DFT results

a 5-atom Zn cluster on Al(111), lowest heaped or upright form by r2SCAN+rVV10 -> shortest Zn-Zn distance within the cluster 2.46 Å, shortest distance to a surface Al atom 2.61 Å, net Hirshfeld spin moment on the cluster 0.0 μB, adhesion energy against the free cluster frozen in this shape (positive if bound) 5.29 eV
5-atom Zn cluster on Ru(0001) covered by a full monolayer of H in fcc hollow sites, most stable three-dimensional or standing geometry by r2SCAN+rVV10 -> shortest Zn-Zn distance within the cluster 2.37 Å, shortest distance to a surface H atom 1.89 Å, net Bader charge on the cluster 1.35 e, net Hirshfeld spin moment on the cluster 0.0 μB, adhesion energy against the free cluster frozen in this shape (positive if bound) 5.18 eV